Simulation summary

rhombohedral Ba3CaPt8 [#160] by r²SCAN → mean Bader basin volume (Ba) 21.5 Å³, mean Bader basin volume (Ca) 13.1 Å³, mean Bader basin volume (Pt) 21.2 Å³
orthorhombic Cs3KF4 [#65] by r²SCAN → mean Bader basin volume (Cs) 35.1 Å³, mean Bader basin volume (K) 21.7 Å³, mean Bader basin volume (F) 18.4 Å³
orthorhombic V12PdGe3 [#47] by r²SCAN → mean Bader basin volume (V) 11.6 Å³, mean Bader basin volume (Pd) 19.7 Å³, mean Bader basin volume (Ge) 18.3 Å³
monoclinic Ca2Zn3In [#8] by r²SCAN → mean Bader basin volume (Ca) 14.9 Å³, mean Bader basin volume (Zn) 24.2 Å³, mean Bader basin volume (In) 31.3 Å³
Ba3Ag4In4 [C2/m] by r²SCAN → mean Bader basin volume (Ba) 29.9 Å³, mean Bader basin volume (Ag) 28.8 Å³, mean Bader basin volume (In) 32.1 Å³
triclinic C4H20B6N2O14 [#2] by r2SCAN+rVV10 → mean Bader basin volume (C) 7.8 Å³, mean Bader basin volume (H) 3.6 Å³, mean Bader basin volume (B) 1.4 Å³, mean Bader basin volume (O) 16.6 Å³, mean Bader basin volume (N) 10.6 Å³
tetragonal Sr5Pd3 [#140] by r²SCAN → mean Bader basin volume (Sr) 24.0 Å³, mean Bader basin volume (Pd) 42.8 Å³
Ag3O2(SeO4) [Cmc21] by r²SCAN → mean Bader basin volume (Ag) 16.7 Å³, mean Bader basin volume (Se) 8.3 Å³, mean Bader basin volume (O) 13.8 Å³
orthorhombic Ba3TiAs4 [#62] by r2SCAN+rVV10 → mean Bader basin volume (Ba) 28.9 Å³, mean Bader basin volume (Ti) 12.5 Å³, mean Bader basin volume (As) 36.4 Å³
V2RhC [R3m] by r²SCAN → mean Bader basin volume (V) 8.8 Å³, mean Bader basin volume (Rh) 17.8 Å³, mean Bader basin volume (C) 10.0 Å³
trigonal Y3N2S [#164] by r²SCAN → mean Bader basin volume (Y) 13.8 Å³, mean Bader basin volume (N) 16.9 Å³, mean Bader basin volume (S) 24.8 Å³
In6I5Br [C2/m] by r2SCAN+rVV10 → mean Bader basin volume (In) 30.8 Å³, mean Bader basin volume (I) 47.1 Å³, mean Bader basin volume (Br) 36.1 Å³
C12H28Cs2MgN12O22 [P-1] by r2SCAN+rVV10 → mean Bader basin volume (Cs) 34.8 Å³, mean Bader basin volume (Mg) 4.6 Å³, mean Bader basin volume (C) 4.1 Å³, mean Bader basin volume (O) 17.7 Å³, mean Bader basin volume (N) 13.8 Å³, mean Bader basin volume (H) 1.9 Å³
trigonal Sr3Fe2RhO9 [#164] by r2SCAN+U → mean Bader basin volume (Sr) 15.8 Å³, mean Bader basin volume (Fe) 7.2 Å³, mean Bader basin volume (Rh) 9.4 Å³, mean Bader basin volume (O) 12.4 Å³
monoclinic Sc5GeO5 [#12] by r²SCAN → mean Bader basin volume (Sc) 10.2 Å³, mean Bader basin volume (Ge) 26.8 Å³, mean Bader basin volume (O) 16.3 Å³
tetragonal HfTi3Mn2 [#123] by r²SCAN → mean Bader basin volume (Hf) 23.1 Å³, mean Bader basin volume (Ti) 12.6 Å³, mean Bader basin volume (Mn) 18.5 Å³